| crystal | symmetry | case | functional | remark | result |
|---|---|---|---|---|---|
| α-cristobalite SiO2(101) with 4.9 single silanols per nm² | - | band of the bend of OH bonded to Si (mixed with the Si-O stretch of OH bonded to Si; 2 modes per cell) at the reacting site before the step O-SiMe3* + MgCp2 → O-Mg(C5H5)* + Si(C5H5)Me3 (earlier: SiMe3(NMe2) binds at O-H and loses NMe2 as HNMe2), 1.6 nm² cell | r2SCAN+rVV10 | such values missed their lab check in r2SCAN+rVV10 | ω_harm (intensity-weighted mean) 900 1/cm |
| bare ruthenium (0001) substrate | - | band of the symmetric Ru-F stretch of F bonded to three Ru (one mode per cell) at the reacting site after the step WF6 → WF5* + F*, lateral cell size 1.0 nm² | r2SCAN+rVV10 | such values missed their lab check in r2SCAN+rVV10; the product may have lower forms | harmonic frequency 384 1/cm |
| amorphous HfO2 with 6.7 OH per nm² | - | band of the O-H stretch of hydrogen-bonded OH bonded to two Hf (one mode per cell) at the reacting site before the step O-HfCl3* + H2O → O-HfCl2(OH)* + HCl (earlier: HfCl4 binds at O-H and loses Cl as HCl), 1.2 nm² cell | rev-vdW-DF2 | such values missed their lab check in r2SCAN+rVV10; one small patch, and a learned potential made the glass | harmonic frequency 2468 1/cm |
| otherwise H-covered Si(110) | - | band of the symmetric C-H stretch of CH3 bonded to Ge (one mode per cell) at the reacting site before the step CH3* + H* → CH4(g) (at two bonded surface atoms (Ge-CH3 and Ge-H)), 1.3 nm² cell | rev-vdW-DF2 | - | harmonic frequency 2952 1/cm |
| InGaZnO4 | P2/m | Al on Ga's site next to interstitial O, Ga and Zn ordered in rows, charge -2, C1 symmetry, local vibrational mode: the highest of 3 found about its light atoms | r2SCAN meta-GGA | its lab check passed, but had no case like this; the structure may be metastable in r2SCAN | harmonic vibrational frequency 827 1/cm; ω_harm (¹⁶O→¹⁸O at defect O) 825 1/cm; ω_harm (¹⁶O→¹⁸O, one O at 1.75 Å from defect Al) 800 1/cm |
| bare molybdenum (110) substrate | - | band of the rock of CH3 bonded to Si (mixed with the rock of CH3 bonded to Mo and Si; the lower in wavenumber of 2 such; one mode per cell) at the reacting site before the step Cl* + SiMe3* → SiMe3Cl (earlier: SiMe3Cl dissociates at its bond to Cl), lateral cell size 1.1 nm² | rev-vdW-DF2 | such values missed their lab check in r2SCAN+rVV10 | harmonic frequency 710 1/cm |
| GaN | - | In_Ga-Li_Ga associate, charge -2, Cs symmetry, local vibrational mode: the highest of 9, mostly of atoms other than the defect's Li | PBEsol at r2SCAN's lattice | may lie within the host's longitudinal optical band | harmonic vibrational frequency 746 1/cm |
| OH/NH-terminated β-Si₃N₄(0001) (6.0 OH nm⁻², 6.0 NH nm⁻²) | - | band of the umbrella of CH3 bonded to Si (3 modes per cell) at the reacting site after the step O-H* + SiMe3(NMe2) → O-SiMe3* + HNMe2, lateral cell size 1.5 nm² | rev-vdW-DF2 | such values missed their lab check in r2SCAN+rVV10; the product may have lower forms | ω_harm (intensity-weighted mean) 1249 1/cm |
| bare aluminum (111) substrate | - | band of the symmetric N-C stretch of CH3 bonded to N (one mode per cell) at the reacting site after the step SiMe3* → SiMe2* + Me* (earlier: SiMe3(NMe2) dissociates at its bond to NMe2), lateral cell size 1.1 nm² | r2SCAN+rVV10 | such values missed their lab check in r2SCAN+rVV10; the product may have lower forms | harmonic frequency 899 1/cm; harmonic freq. (deuterated, H → D) 797 1/cm |
| bare Rh(111) | - | band of the antisymmetric deformation of CH3 bonded to two Rh (mixed with the umbrella of CH3 bonded to two Rh; the higher in wavenumber of 2 such; one mode per cell) at the reacting site after the step AlMe3 → AlMe2* + Me*, 1.0 nm² cell | r2SCAN+rVV10 | such values missed their lab check in r2SCAN+rVV10; the product may have lower forms | harmonic frequency 1501 1/cm; harmonic freq. (deuterated, H → D) 1084 1/cm |
| bare α-Al2O3(0001) | - | band of the Al-O stretch of O bonded to three Al and Hf (mixed with the Hf-O stretch of O bonded to Al and Hf; symmetric Hf-O stretch of O bonded to three Al and Hf; one mode per cell) at the reacting site after the step HfCl3* → HfCl2* + Cl* (earlier: HfCl4 dissociates at its bond to Cl), 1.4 nm² cell | DFT (PBEsol) | such values missed their lab check in r2SCAN+rVV10; other bonds also changed, which the equation doesn't show; the product may have lower forms | harmonic frequency 737 1/cm |
| cubic Y2O3 | Ia-3 | N on O's site next to Si on Y's site, charge +3, C1 symmetry, local vibrational mode: the 2nd highest of 5 | RPBE at r2SCAN's lattice | its lab check passed, but had no case like this | harmonic vibrational frequency 877 1/cm |
| rutile GeO2 | P42/mnm | N on O's site next to N on O's site, charge -1, C1 symmetry, local vibrational mode: the 2nd highest of 2, mainly a stretch of Ge-N | RPBE at r2SCAN's lattice | its lab check passed, but had no case like this; may lie within the host's longitudinal optical band | harmonic vibrational frequency 909 1/cm |
| bare iridium (111) substrate | - | band of the antisymmetric C-H stretch of CH3 bonded to C (4 modes per cell) at the reacting site after the step ZnEt2 → ZnEt* + Et*, lateral cell size 1.0 nm² | DFT (PBEsol) | such values missed their lab check in r2SCAN+rVV10; the product may have lower forms | ω_harm (intensity-weighted mean) 2970 1/cm |